[r2SCAN+rVV10] La2YTe3 in Immm: width of hyperbolic range = 0.00 eV, mean interband ε2 from 800 to 2500 nm = 4.1